* trigonal In2AlAsSb2 (P3m1, no. 156): DFT (PBEsol) (remark: without LO-TO splitting) top zone-centre optical mode 342 1/cm
* GeBiSbS4, two-dimensional crystal: DFT (LDA) (remark: doubtful) VBM depth below vacuum 5.9 eV
* ScGe2SbTe5 (P3m1): GLLB-SC average electron effective mass 0.58 m₀
* monoclinic Pd2CoPtGe4 (Pm, no. 6): optB88-vdW calculated VBM–CBM gap 0.0 eV
* monoclinic ordered Sn0.5Si0.5O2 (P21/c, no. 14), +1% axial strain in the [100] direction: DFT (PBEsol) longest Si bond length in the first coordination shell 1.890 Å, ⟨ε⊥⟩ -0.265 %
* cubic Ta3Mn2FeC (Fd-3m, no. 227): DFT (PBE) mean atomic volume 13 Å^3/atom
* rhombohedral MgCd2Zn2S5 (R3m, no. 160), at a pressure of 2 GPa: rVV10+U average electron effective mass 0.17 m₀
* luzonite-type Ga3InP4 (P-43m): DFT (PBEsol) hole effective mass mh* harmonically averaged over directions 0.200 m₀, Hill-averaged shear modulus GH 45.77 GPa, polycrystalline Young's modulus (Hill) 115.0 GPa, C11 120.9 GPa, C12 57.82 GPa
* tetragonal HfWO4 (P4/mmm, no. 123): SevenNet-l3i5 (machine-learned potential) Hill-averaged shear modulus GH 90.70 GPa, polycrystalline Young's modulus (Hill) 246.1 GPa, Hill-averaged Poisson ratio 0.357, longitudinal sound velocity vl (polycrystalline) 6.149 km/s, polycrystalline shear wave velocity 2.902 km/s, θD^el 437.8 K
* hexagonal Ba2H3NO6 (P-62m, no. 189), -1% axial strain in the [0001] direction: HSE06@PBE calculated min. direct gap 4.469 eV
* monoclinic Hf2VN3 (C2/m, no. 12): TPSS (remark: doubtful: it includes the strain energy of another functional's geometry) energy per atom referenced to the P2/m atomic arrangement 23.61 meV atom⁻¹
* B4 MgS: optB88-vdW calculated VBM–CBM gap 3.4 eV
* CdHgS2 (P4/mmm), on the lattice of MgHgS2: DFT (PBE) incompressibility 90 GPa
* rhombohedral TlGa3AlP5 (R3m, no. 160): PET-MAD-S 1.6 (machine-learned potential) C44 36.65 GPa, Hill-averaged Poisson ratio 0.262, longitudinal sound velocity vl (polycrystalline) 5.335 km/s, polycrystalline shear wave velocity 3.030 km/s, θD^el 359.8 K
* Bi2Te2S, two-dimensional crystal: hybrid DFT (HSE06) calculated VBM–CBM gap 1.5 eV
* ZrTiSn2Se8, sheet: DFT (LDA) VBM depth below vacuum 5.9 eV
* rhombohedral AsScSe2Te (R3m, no. 160): MACE-MPA-0 (machine-learned potential) (remark: doubtful: it includes the strain energy of another functional's geometry) heat of formation -0.7 eV atom⁻¹
* rhombohedral NaAgNb2O6 (R3, no. 146): SevenNet-l3i5 (machine-learned potential) minimum optical phonon frequency ω_min at the Γ point (imaginary modes negative) 62.27 1/cm
* CdCl2 (R-3m), +1.5% biaxial strain in the (0001) plane, other dimensions held: DFT (LDA) minimum optical phonon frequency ω_min at the Γ point (imaginary modes negative) 134.5 1/cm
* monoclinic Mg2CdSnO4 (Pm, no. 6): rev-vdW-DF2 (remark: without LO-TO splitting) top zone-centre optical mode 600 1/cm
* tetragonal CaMnSb2 (I4/mmm, no. 139), lattice fixed to that of BaMnSb2: DFT (PBE) electronic density of states near the Fermi level (within about 0.2 eV) 0.699 states/eV per atom, spin polarization near the Fermi level -30.24 %, maximum spin magnetic moment on a single atom 3.950 μ_B
* tetragonal CoNi4Si10 (I4/m, no. 87): DFT (PBEsol) mean atomic volume 13 Å^3/atom
* tetragonal Li2ClF (P4/mmm, no. 123): PET-MAD-S 1.6 (machine-learned potential) C44 29.02 GPa, Hill-averaged Poisson ratio 0.222, longitudinal sound velocity vl (polycrystalline) 6.119 km/s, polycrystalline shear wave velocity 3.657 km/s, θD^el 514.1 K
* monoclinic VNb2TaO8 (P2/m, no. 10): DFT (PBE) cell parameter a 4.837 Å, unit-cell parameter c 9.693 Å, density 6.449 g cm⁻³, average nearest-neighbor distance 1.974 Å, β angle of the conventional unit cell 90.03 deg
* monoclinic CsCoB3F12 (Cm, no. 8): PBE+U mean atomic volume 15 Å^3/atom
* rhombohedral Ag3CuCl4 (R-3m, no. 166): GFN1-xTB (tight binding) incompressibility 67 GPa
* NiAs-type PdSb, at a pressure of 2 GPa: DFT (PBEsol) electronic density of states near the Fermi level (within about 0.2 eV) 0.453 states/eV per atom, mean magnitude of the group velocity on the Fermi surface 7.601 10⁵ m/s, ħω_p (directional average) 6.783 eV, Drude plasma frequency for light polarized in the basal plane 6.836 eV, intraband plasma energy for polarisation parallel to the c axis 6.678 eV, direction-averaged resistivity scaling figure of merit (ρ0λ) 10.19 10⁻¹⁶ Ω m²
* orthorhombic Co3NiSi8 (Pmmm, no. 47), +3% axial strain in the [001] direction: DFT (PBE) longest Co bond length in the first coordination shell 2.357 Å, ⟨ε⊥⟩ -0.903 %
* HfGeTi2O8 (P2): DFT (PBE) calculated VBM–CBM gap 2.8 eV
* rhombohedral SrMgSe2 (R-3m, no. 166), (0001) biaxial strain, ε = -1.5%: PET-MAD-S 1.6 (machine-learned potential) total energy per atom referenced to zero strain 3.829 meV atom⁻¹, average in-plane stress (σxx + σyy)/2 (tensile > 0) -1.658 GPa
* brookite TiO2 (Pbca), -0.8% biaxial strain in the (010) plane: MACE-MPA-0+D3(BJ) (machine-learned potential) total energy per atom referenced to zero strain 1.140 meV atom⁻¹, average in-plane stress (σxx + σyy)/2 (tensile > 0) -2.095 GPa
* tetragonal CuSnO2 (P4mm, no. 99), +1.5% axial strain in the [001] direction: PBE+D3(BJ) cell parameter a 3.852 Å, density 5.818 g cm⁻³, average nearest-neighbor distance 2.033 Å, minimum distance from Cu to its nearest neighbors 1.960 Å, longest Cu bond length in the first coordination shell 1.960 Å, ⟨ε⊥⟩ -0.167 %